compound; space group; functional; result; measured
titanium vanadium oxide TiVO4; Pmc2_1, no. 26; r2SCAN+U; "mass per unit volume 2.83 g/cm3; energy above the convex hull of competing phases 60 meV atom⁻¹"; -
osmium phosphide OsP4; C222_1, no. 20; r2SCAN; "mass per unit volume 6.67 g/cm3; energy above the convex hull of competing phases 35 meV atom⁻¹; cohesive energy of the solid 4.76 eV per atom"; OsP4 (r (CdP4 type), P21/c): density 6.78 g/cm³ (298 K, X-ray density)
intermetallic MgAg4Ga4; R3c, no. 161; PBE; "mass per unit volume 7.36 g/cm3; cohesive energy of the solid 2.48 eV per atom; D(E_F) 0.37 per eV per atom"; -
tantalum germanide TaGe2; P6_222, no. 180; r2SCAN; "mass per unit volume 11.26 g/cm3; energy above the convex hull of competing phases 26 meV atom⁻¹; cohesive energy of the solid 5.44 eV per atom; D(E_F) 0.39 per eV per atom"; density 11.392 g/cm³ (CrSi2 type, X-ray density)
MnTiSe4; P2/m; r2SCAN+rVV10; formation energy per atom -0.97 eV per atom; -
strontium manganese zinc germanide SrMnZnGe2; I-4m2, no. 119; r2SCAN; "mass per unit volume 5.80 g/cm3; cohesive energy of the solid 3.32 eV per atom; D(E_F) 0.365 per eV per atom"; -
Ba1 C1 O3; P2_13, no. 198; PBE; net magnetization 0.00 μB/atom; -
YFe2SiC; Cmcm; r2SCAN; "highest magnetic moment on any atom 1.85 μ_B; magnetic polarization J 0.00 T; absolute value of the spin polarization at E_F 0.0 %; energy advantage of parallel spin alignment over the best alternative arrangement -119 meV per magnetic atom"; -
intermetallic YGaAl; P-6m2, no. 187; r2SCAN; bulk modulus B_0 74 GPa; -
Co1 H1 La1 P1; P4/nmm, no. 129; r2SCAN; "mass per unit volume 6.26 g/cm3; energy above the convex hull of competing phases -17 meV atom⁻¹; cohesive energy of the solid 4.59 eV per atom; D(E_F) 0.41 per eV per atom"; -
nickel sulfide NiS3; Im-3, no. 204; r2SCAN+rVV10; formation energy per atom -0.19 eV per atom; -
potassium gold oxide K4Au2O; I4/mmm, no. 139; HSE06; mean atomic volume 33.5 Å3/atom; -